Crystal & Theory & O coverage [ML] \\
\hline
oxygen adsorbed on Pd(111) after dosing 30 L O$_{2}$ at 200 K & kinetic Monte Carlo on the mean of r2SCAN and BEEF-vdW & 0.21 \\
oxygen adsorbed on Ir(111) after dosing 100 L O$_{2}$ at 300 K & kinetic Monte Carlo on BEEF-vdW (VASP) & 0.55 \\
oxygen adsorbed on Ni(111) after dosing 106 L O$_{2}$ at 400 K & kinetic Monte Carlo on r2SCAN (VASP, hop ceiling: 0.3) & 0.43 \\
oxygen adsorbed on a single atomic layer of rhodium on ruthenium (0001) after a dose of 10 langmuir of O$_{2}$ at 450 kelvin & kinetic Monte Carlo on BEEF-vdW (VASP, hop ceiling: 0.15) & 0.34 \\